First-principles data

F on N's site in wurtzite GaN (space group P63mc) (charge +1, spin 1/2, about Cs symmetry, nucleus: Ga with 4 N at 1.94 to 1.95 Å, 3.13 Å from the atom with the most spin, mean of 2 alike) was studied in PBEsol on HSE06 geometries (remark: this charge is never the stable one; the isotropic part lacks core polarization), where its isotropic hf interaction constant a of ⁶⁹Ga equals 75.3 MHz and its ⁶⁹Ga anisotropic hyperfine parameter b (A∥ = a + 2b) equals 2.75 MHz.
Mg on Ga's site in β-Ga2O3 (space group C2/m) (charge +1, spin 1, on the Ga site with 6 O at a mean 2.00 Å, about C1 symmetry, nucleus: Ga with 4 O at 1.81 to 1.90 Å, 3.34 Å from the atom with the most spin) was studied in PBEsol on HSE06 geometries (remark: the isotropic part lacks core polarization), where its isotropic hf interaction constant a of ⁶⁹Ga equals -26.5 MHz and its ⁶⁹Ga anisotropic hyperfine parameter b (A∥ = a + 2b) equals -0.65 MHz.